{"compound": "tetragonal PbZnO2", "space_group": "P4mm, no. 99", "system": "two-dimensional structure, layer count 1", "method": "DFT (LDA)", "remark": "doubtful", "ionization energy [eV]": 3.7}
{"compound": "tetragonal Sr2CuO2ClBr(100)", "space_group": "I4mm, no. 107", "system": "9.8-Å-thick slab", "method": "vdW-DF3-opt2", "work function [eV]": 4.5}
{"compound": "monoclinic LaBi3Fe4O12", "space_group": "Pm, no. 6", "system": "Fe_{Bi}× defect (site 2 of 3), 40-atom simulation cell", "method": "PBEsol+DMFT", "largest lasting moment of a d shell in the paramagnet [μB]": 4.778, "largest instantaneous moment of a d shell [μB]": 4.799}
{"compound": "A15 Ta3Au", "space_group": "Pm-3n, no. 223", "system": "Sc_{Ta} defect, doped with 4.17% scandium", "method": "DFT (PBEsol)", "density of states within about 0.4 eV of the Fermi level [states/eV per atom]": 1.050}
{"compound": "Cu2Sb-type MnAlGe", "space_group": "P4/nmm", "method": "HSEsol", "density of states within about 0.4 eV of the Fermi level [states/eV per atom]": 0.313, "spin polarisation near the Fermi level [%]": -34.02, "largest spin moment on one atom [μB]": 3.473, "experimental value": "ordered moment 1.7 μB (Cu2Sb type, for Mn, M(I) site)"}
{"compound": "monoclinic ordered ZnS0.375Se0.25Te0.375", "space_group": "Pm, no. 6", "system": "V_{Te}× defect (site 3 of 3), 32-atom host supercell, chemical potentials taken from the elemental phases", "method": "DFT (LDA)", "remark": "doubtful: it includes the strain energy of another functional's geometry", "formation energy [eV]": 3.0}
{"compound": "Y2C3N6", "space_group": "C2/m", "system": "Sn substituting for Y, 1 in 6", "method": "DFT (LDA)", "remark": "doubtful: it includes the strain energy of another functional's geometry", "substitution energy [eV]": 6.9}
{"compound": "orthorhombic MgGa", "space_group": "Cmcm, no. 63", "method": "DFT (PBEsol)", "formation energy [eV/atom]": -0.1, "experimental value": "MgGa (I41/a): formation enthalpy -0.13474 eV/atom (referred to solid Mg and solid Ga)"}
{"compound": "trigonal tricalcium dinitride (Ca3N2)", "space_group": "P-3m1, no. 164", "system": "(10-11) surface plane, 17.8-Å-thick slab", "method": "TASK", "remark": "doubtful: the result may have an error that comes from the set-up or the analysis", "theoretical smallest direct gap [eV]": 1.680, "experimental value": "bulk Ca3N2 (α, anti-bixbyite, Ia-3): band gap 1.55 eV"}
{"compound": "Ru4GeSi3", "space_group": "P4/mmm", "system": "(110) surface, 10.4 Å film", "method": "DFT (r2SCAN)", "mean distance to the nearest neighbour [Å]": 2.479, "distance between the film's outermost nuclei [Å]": 9.014, "shortest distance between two atoms [Å]": 2.415}
{"compound": "trigonal RbLiRhF6", "space_group": "P312, no. 149", "method": "DFT (PBEsol)", "bulk modulus [GPa]": 27}
{"compound": "triclinic Zn3AsPO8", "space_group": "P1, no. 1", "method": "DFT (PBEsol)", "mean electronic relative permittivity": 3.527, "long-wavelength refractive index (mean over directions)": 1.878}
{"compound": "orthorhombic TaFeCo2As2", "space_group": "Pmc21, no. 26", "method": "DFT (PBEsol)", "density of states within about 0.4 eV of the Fermi level [states/eV per atom]": 0.775, "spin polarisation near the Fermi level [%]": -15.75, "largest spin moment on one atom [μB]": 2.245}
{"compound": "trigonal chromium thiochloride (CrSCl)", "space_group": "P3m1, no. 156", "system": "two-dimensional structure, 3-layer-thick film", "method": "HISS", "theoretical band gap [eV]": 2.0}
{"compound": "rhombohedral Bi2Te3", "space_group": "R-3m", "system": "Ru substituting for Bi, 1 in 14", "method": "hybrid DFT (HSE06)", "theoretical widest gap near the Fermi level [eV]": 0.662, "theoretical gap between filled and empty levels [eV]": 0.000, "experimental value": "undoped Bi2Te3 (trigonal, R-3m): band gap 0.13 eV"}
{"compound": "tetragonal Ta4RhCo(101)", "space_group": "P4/mcc, no. 124", "system": "7.8-Å-thick slab", "method": "DFT (PBEsol)", "density of states within about 0.2 eV of the Fermi level [states/eV per atom]": 1.080}